orthorhombic Zn7P10 (Fdd2), hole-type charge carriers / HSE06 with spin–orbit coupling / S (600 K, doping 1e+18 cm⁻³): 676 μV K⁻¹ / S (600 K, doping 1e+19 cm⁻³): 478 μV K⁻¹ / S (600 K, doping 1e+20 cm⁻³): 285 μV K⁻¹ / S (600 K, doping 1e+21 cm⁻³): 121 μV K⁻¹
SrAl2Si2O8 (C2/c), electrons / r²SCAN with spin–orbit coupling / S (600 K, doping 1e+18 cm⁻³): -486 μV K⁻¹ / S (600 K, doping 1e+19 cm⁻³): -290 μV K⁻¹ / S (600 K, doping 1e+20 cm⁻³): -118 μV K⁻¹
rhombohedral Ba2BiNbO6 (R-3), hole-type charge carriers / HSE06 with spin–orbit coupling / S (600 K, doping 1e+18 cm⁻³): 592 μV K⁻¹ / S (600 K, doping 1e+19 cm⁻³): 396 μV K⁻¹ / S (600 K, doping 1e+20 cm⁻³): 209 μV K⁻¹ / S (600 K, doping 1e+21 cm⁻³): 80 μV K⁻¹
monoclinic BaGa4O7 (C2/c), conduction electrons / r²SCAN with spin–orbit coupling / S (600 K, doping 1e+18 cm⁻³): -458 μV K⁻¹ / S (600 K, doping 1e+19 cm⁻³): -264 μV K⁻¹ / S (600 K, doping 1e+20 cm⁻³): -100 μV K⁻¹
cubic ThRhSb (F-43m), conduction electrons / HSE06 with spin–orbit coupling / S (600 K, doping 1e+18 cm⁻³): -632 μV K⁻¹ / S (600 K, doping 1e+19 cm⁻³): -434 μV K⁻¹ / S (600 K, doping 1e+20 cm⁻³): -244 μV K⁻¹ / S (600 K, doping 1e+21 cm⁻³): -96 μV K⁻¹
rhombohedral GaAlSb2 (R3m), conduction electrons / HSE06 with spin–orbit coupling / S (600 K, doping 1e+18 cm⁻³): -328 μV K⁻¹ / S (600 K, doping 1e+19 cm⁻³): -194 μV K⁻¹ / S (600 K, doping 1e+20 cm⁻³): -130 μV K⁻¹
Ba2ZnZrS5 (Cmc21), electrons / r²SCAN with spin–orbit coupling / S (600 K, doping 1e+18 cm⁻³): -582 μV K⁻¹ / S (600 K, doping 1e+19 cm⁻³): -384 μV K⁻¹ / S (600 K, doping 1e+20 cm⁻³): -190 μV K⁻¹ / S (600 K, doping 1e+21 cm⁻³): -40 μV K⁻¹
cubic Ca2Sn (Fm-3m), conduction electrons / r²SCAN with spin–orbit coupling (remark: The undoped crystal's own electrons and holes change the coefficient by 10 μV/K or more up to 10¹⁹ per cm³ at 900 K, and the second set's often at heavier doping and lower temperature too. Those values hang on the gap, and on giving electrons and holes the same relaxation time. r2SCAN usually makes a gap too narrow. HSE06 gives these bands a gap of 0.93 eV) / S (600 K, doping 1e+18 cm⁻³): -572 μV K⁻¹ / S (600 K, doping 1e+19 cm⁻³): -382 μV K⁻¹ / S (600 K, doping 1e+20 cm⁻³): -196 μV K⁻¹ / S (600 K, doping 1e+21 cm⁻³): -68 μV K⁻¹
monoclinic NaSbS2, hole-type charge carriers / HSE06 with spin–orbit coupling / S (600 K, doping 1e+18 cm⁻³): 480 μV K⁻¹ / S (600 K, doping 1e+19 cm⁻³): 285 μV K⁻¹ / S (600 K, doping 1e+20 cm⁻³): 120 μV K⁻¹ / S (600 K, doping 1e+21 cm⁻³): 57 μV K⁻¹
GaSnSbO6 (P-31c), electrons / HSE06 with spin–orbit coupling / S (600 K, doping 1e+18 cm⁻³): -394 μV K⁻¹ / S (600 K, doping 1e+19 cm⁻³): -204 μV K⁻¹ / S (600 K, doping 1e+20 cm⁻³): -65 μV K⁻¹
TlIO3 (R3m), electrons / HSE06 with spin–orbit coupling / S (600 K, doping 1e+18 cm⁻³): -499 μV K⁻¹ / S (600 K, doping 1e+19 cm⁻³): -303 μV K⁻¹ / S (600 K, doping 1e+20 cm⁻³): -128 μV K⁻¹
orthorhombic TaPtS5 (Cmcm), conduction electrons / HSE06 with spin–orbit coupling / S (600 K, doping 1e+18 cm⁻³): 3 μV K⁻¹ / S (600 K, doping 1e+19 cm⁻³): 3 μV K⁻¹ / S (600 K, doping 1e+20 cm⁻³): 2 μV K⁻¹ / S (600 K, doping 1e+21 cm⁻³): -5 μV K⁻¹
orthorhombic Sr2PtO3 (Immm), conduction electrons / HSE06 with spin–orbit coupling / S (600 K, doping 1e+18 cm⁻³): -679 μV K⁻¹ / S (600 K, doping 1e+19 cm⁻³): -480 μV K⁻¹ / S (600 K, doping 1e+20 cm⁻³): -282 μV K⁻¹ / S (600 K, doping 1e+21 cm⁻³): -90 μV K⁻¹
monoclinic Nb2P4O15 (P21), hole-type charge carriers / HSE06 with spin–orbit coupling (remark: The holes are so heavy that they may hop rather than move in bands, which the calculation assumes) / S (600 K, doping 1e+18 cm⁻³): 809 μV K⁻¹ / S (600 K, doping 1e+19 cm⁻³): 611 μV K⁻¹ / S (600 K, doping 1e+20 cm⁻³): 412 μV K⁻¹ / S (600 K, doping 1e+21 cm⁻³): 215 μV K⁻¹
beta-KBiS2, conduction electrons / HSE06 with spin–orbit coupling / S (600 K, doping 1e+18 cm⁻³): -492 μV K⁻¹ / S (600 K, doping 1e+19 cm⁻³): -297 μV K⁻¹ / S (600 K, doping 1e+20 cm⁻³): -129 μV K⁻¹
Zn2Ge3O8 (C2/m), holes / HSE06 with spin–orbit coupling / S (600 K, doping 1e+18 cm⁻³): 726 μV K⁻¹ / S (600 K, doping 1e+19 cm⁻³): 527 μV K⁻¹ / S (600 K, doping 1e+20 cm⁻³): 330 μV K⁻¹ / S (600 K, doping 1e+21 cm⁻³): 145 μV K⁻¹
rhombohedral CaMgS2 (R-3m), hole-type charge carriers / r²SCAN with spin–orbit coupling / S (600 K, doping 1e+18 cm⁻³): 619 μV K⁻¹ / S (600 K, doping 1e+19 cm⁻³): 423 μV K⁻¹ / S (600 K, doping 1e+20 cm⁻³): 245 μV K⁻¹ / S (600 K, doping 1e+21 cm⁻³): 120 μV K⁻¹
rhombohedral Sr3Nb2O8 (R-3m), conduction electrons / HSE06 with spin–orbit coupling / S (600 K, doping 1e+18 cm⁻³): -479 μV K⁻¹ / S (600 K, doping 1e+19 cm⁻³): -284 μV K⁻¹ / S (600 K, doping 1e+20 cm⁻³): -117 μV K⁻¹
tetragonal CsAgCl2, hole-type charge carriers / HSE06 with spin–orbit coupling / S (600 K, doping 1e+18 cm⁻³): 729 μV K⁻¹ / S (600 K, doping 1e+19 cm⁻³): 531 μV K⁻¹ / S (600 K, doping 1e+20 cm⁻³): 332 μV K⁻¹ / S (600 K, doping 1e+21 cm⁻³): 136 μV K⁻¹
orthorhombic Na3AlP2 (Ibam), conduction electrons / HSE06 with spin–orbit coupling / S (600 K, doping 1e+18 cm⁻³): -573 μV K⁻¹ / S (600 K, doping 1e+19 cm⁻³): -376 μV K⁻¹ / S (600 K, doping 1e+20 cm⁻³): -190 μV K⁻¹ / S (600 K, doping 1e+21 cm⁻³): -67 μV K⁻¹
alpha-LiErO2, hole-type charge carriers / r²SCAN with spin–orbit coupling / S (600 K, doping 1e+18 cm⁻³): 796 μV K⁻¹ / S (600 K, doping 1e+19 cm⁻³): 598 μV K⁻¹ / S (600 K, doping 1e+20 cm⁻³): 400 μV K⁻¹ / S (600 K, doping 1e+21 cm⁻³): 207 μV K⁻¹
NASICON-type CaZr4(PO4)6, conduction electrons / HSE06 with spin–orbit coupling (remark: The electrons are so heavy that they may hop rather than move in bands, which the calculation assumes) / S (600 K, doping 1e+18 cm⁻³): -764 μV K⁻¹ / S (600 K, doping 1e+19 cm⁻³): -566 μV K⁻¹ / S (600 K, doping 1e+20 cm⁻³): -366 μV K⁻¹ / S (600 K, doping 1e+21 cm⁻³): -160 μV K⁻¹
γ-GaSe (R3m), conduction electrons / r²SCAN with spin–orbit coupling / S (600 K, doping 1e+18 cm⁻³): -616 μV K⁻¹ / S (600 K, doping 1e+19 cm⁻³): -420 μV K⁻¹ / S (600 K, doping 1e+20 cm⁻³): -238 μV K⁻¹ / S (600 K, doping 1e+21 cm⁻³): -86 μV K⁻¹
Ca4ZnO5 (I4), electrons / HSE06 with spin–orbit coupling / S (600 K, doping 1e+18 cm⁻³): -472 μV K⁻¹ / S (600 K, doping 1e+19 cm⁻³): -277 μV K⁻¹ / S (600 K, doping 1e+20 cm⁻³): -110 μV K⁻¹
cubic Mg6Bi2AsN (Fm-3m), conduction electrons / HSE06 with spin–orbit coupling / S (600 K, doping 1e+18 cm⁻³): -231 μV K⁻¹ / S (600 K, doping 1e+19 cm⁻³): -159 μV K⁻¹ / S (600 K, doping 1e+20 cm⁻³): -141 μV K⁻¹
trigonal Mg3Cu2Zn2P4 (P-3m1), conduction electrons / r²SCAN with spin–orbit coupling (remark: The undoped crystal's own electrons and holes change the coefficient by 10 μV/K or more up to 10²⁰ per cm³ at 300 K, up to 10²⁰ at 600 K and up to 10²⁰ at 900 K, and the second set's often at heavier doping and lower temperature too. Those values hang on the overlap, and on giving electrons and holes the same relaxation time. r2SCAN can close a real gap. HSE06 gives these bands a gap of 0.13 eV) / S (600 K, doping 1e+18 cm⁻³): -13 μV K⁻¹ / S (600 K, doping 1e+19 cm⁻³): -16 μV K⁻¹ / S (600 K, doping 1e+20 cm⁻³): -41 μV K⁻¹ / S (600 K, doping 1e+21 cm⁻³): -52 μV K⁻¹
wurtzite MgSe (P63mc), conduction electrons / r²SCAN with spin–orbit coupling / S (600 K, doping 1e+18 cm⁻³): -389 μV K⁻¹ / S (600 K, doping 1e+19 cm⁻³): -200 μV K⁻¹ / S (600 K, doping 1e+20 cm⁻³): -64 μV K⁻¹
Ag2Zn2TeO6 (C2/m), holes / r²SCAN with spin–orbit coupling (remark: The undoped crystal's own electrons and holes change the coefficient by 10 μV/K or more up to 10¹⁸ per cm³ at 900 K, and the second set's often at heavier doping and lower temperature too. Those values hang on the gap, and on giving electrons and holes the same relaxation time. r2SCAN usually makes a gap too narrow. HSE06 gives these bands a gap of 2.12 eV) / S (600 K, doping 1e+18 cm⁻³): 704 μV K⁻¹ / S (600 K, doping 1e+19 cm⁻³): 506 μV K⁻¹ / S (600 K, doping 1e+20 cm⁻³): 308 μV K⁻¹ / S (600 K, doping 1e+21 cm⁻³): 122 μV K⁻¹
orthorhombic Mg3HgSe4 (Pmn21), conduction electrons / HSE06 with spin–orbit coupling / S (600 K, doping 1e+18 cm⁻³): -380 μV K⁻¹ / S (600 K, doping 1e+19 cm⁻³): -193 μV K⁻¹ / S (600 K, doping 1e+20 cm⁻³): -62 μV K⁻¹
rhombohedral Mg3Si9B36C (R3m), conduction electrons / HSE06 with spin–orbit coupling / S (600 K, doping 1e+18 cm⁻³): -578 μV K⁻¹ / S (600 K, doping 1e+19 cm⁻³): -380 μV K⁻¹ / S (600 K, doping 1e+20 cm⁻³): -194 μV K⁻¹ / S (600 K, doping 1e+21 cm⁻³): -63 μV K⁻¹
Ca6GeO8 (Fm-3m), holes / r²SCAN with spin–orbit coupling / S (600 K, doping 1e+18 cm⁻³): 821 μV K⁻¹ / S (600 K, doping 1e+19 cm⁻³): 622 μV K⁻¹ / S (600 K, doping 1e+20 cm⁻³): 424 μV K⁻¹ / S (600 K, doping 1e+21 cm⁻³): 227 μV K⁻¹
Ruddlesden-Popper Sr2SnO4 (I4/mmm), electrons / r²SCAN with spin–orbit coupling / S (600 K, doping 1e+18 cm⁻³): -456 μV K⁻¹ / S (600 K, doping 1e+19 cm⁻³): -262 μV K⁻¹ / S (600 K, doping 1e+20 cm⁻³): -99 μV K⁻¹